{"formula": "CsCl-type cesium auride", "xc": "DFT (r2SCAN)", "conduction-band effective mass [m0]": 0.26}
{"formula": "In₄ZnMgO₈", "sg": "#216", "xc": "DFT (PBEsol)", "conduction-band effective mass [m0]": 0.20}